Calculated properties

Compound, Space group, System, experiment, Method, Remark, Result
MoSSe, P63mc, "sheet, 1 layer", -, optB88-vdW, doubtful, electron affinity 3.8 eV
GeO6Si2, "C2, No. 5", -, -, r²SCAN+D3(BJ), doubtful: it includes the strain energy of another functional's geometry, energy of mixing from SiO2 and GeO2 in the P3121 structure 12.23 meV/atom
Ge2Sc2Te5, "P-3m1, No. 164", "neutral interstitial H, 36-atom simulation cell", -, HSE, -, calculated widest gap near the Fermi level 0.890 eV; calculated gap between filled and empty levels 0.890 eV; net spin moment of the cell 1 μB; largest spin moment on one atom 0.305 μB
In3N7Sc4, "C2/m, No. 12", -, -, GGA-PBEsol, -, calculated widest gap near the Fermi level 1.314 eV; calculated gap between filled and empty levels 1.314 eV
NaCrS2, P-3m1, -, -, DFT-LDA, -, magnetic moment 0.8 μB/atom
FeS, -, "Au substitutional on Fe in a sheet, 12.5% Au-doped", -, GGA-PBE, -, work function 4.7 eV
CdO6Zn5, "Pmm2, No. 25", "Cu substitutional on Zn (site 1 of 3), 1-in-10 replacement", -, vdW-DF-cx, -, net spin moment of the cell 1.032 μB; largest spin moment on one atom 0.548 μB
NaLiClBr, R3m, "neutral Li vacancy, 28-atom cell, from the pure elements", -, AM05, doubtful: it includes the strain energy of another functional's geometry, formation energy 4.1 eV
AlAs5Ga3In, "Imm2, No. 44", "Si substitutional on As (site 5 of 5), 10% Si-doped", -, PBEsol+D3(BJ), -, calculated widest gap near the Fermi level 0.631 eV; calculated gap between filled and empty levels 0.000 eV
(110) cubic BP surface, -, 9.6 Å thin film, -, GGA-PBEsol, -, mean distance to the nearest neighbour 1.924 Å; distance between the film's outermost nuclei 8.266 Å; shortest distance between two atoms 1.888 Å
CdO2Zn, "P4/mmm, No. 123", -, -, GGA-PBEsol, -, volume 11 Å³/atom
TiO2, Fd-3m, "neutral O vacancy, 24-atom cell", -, GGA-PBE, -, mean outward shift of the defect site's first shell of neighbours -0.108 Å; largest shift of a host atom 0.152 Å
(110) AlInN2 surface, "P4/mmm, No. 123", 6.6 Å thin film, -, revTPSS, -, ionization potential 3.6 eV
galena (PbS), -, "(001) slab, 17.5 Å thin film", PbS (Fm-3m): ionisation energy 5 eV (photoemission threshold), DFT-LDA, -, ionization potential 4.6 eV
Li2TaNbO6, R3, -, -, PET-OMat-S (machine-learned potential), -, shear modulus (Hill average) 67.68 GPa; Young's modulus (Hill average) 169.7 GPa; energy of mixing from LiNbO3 and LiTaO3 in the R3c structure 2.658 meV/atom; Poisson's ratio (Hill average) 0.254; longitudinal speed of sound in a polycrystal 5.933 km/s; transverse speed of sound in a polycrystal 3.408 km/s
Al2BeNi3, "Cmmm, No. 65", "neutral Be antisite on the Ni site (12-fold site), 24-atom simulation cell", -, GGA-PBE, -, density of states within about 0.4 eV of the Fermi level 0.423 states/eV per atom
rucklidgeite (Bi2PbTe4), -, -, "formation enthalpy -168.5 kJ/mol, or -0.2495 eV/atom (298 K)", rev-vdW-DF2, -, formation energy -0.3 eV/atom
BiSbIBr5, -, sheet, -, GGA-PBEsol, -, formation energy -0.8 eV/atom
(11-20) delafossite CuLaO2 surface, "R-3m, No. 166", 9.6 Å thin film, -, GGA-PBE, -, surface energy 0.7 J/m2
Mo3Nb4TaW2, "Amm2, No. 38", -, -, GGA-PBE, -, formation energy -0.1 eV/atom
2H-NbS2, -, "2D sheet, 1L nanosheet", -, PBE+SOC, -, density of states within about 0.2 eV of the Fermi level 0.857 states/eV per atom
(110) AlCu surface, "P4/mmm, No. 123", 6.0 Å thin film, -, GGA-PBEsol, -, mean distance to the nearest neighbour 2.533 Å; distance between the film's outermost nuclei 4.157 Å; shortest distance between two atoms 2.397 Å
Mn3Al, Fm-3m, -, -, GGA-PBE, "not the ground state; doubtful: the run may have ended in a false, metastable or unconverged electronic or spin state", magnetic moment 0.7 μB/atom
Gd2LuO6Sc, "P2_1/c, No. 14", -, -, SevenNet-l3i5 (machine-learned potential), -, volume 13 Å³/atom